Simulation summary

compound & case & functional & remark & Al-Cl bond length within the adsorbate [Å] \\
\hline
Al(CH₃)₂Cl on Al/Ir-terminated IrAl(110) with 15.6 preadsorbed Ir atoms per nm² & lateral cell area: 1.02 nm² & rev-vdW-DF2 & a bond is so stretched that an adsorbate may be little more than its pieces; an adsorbed state may be short-lived; it may split as it lands & 2.31 \\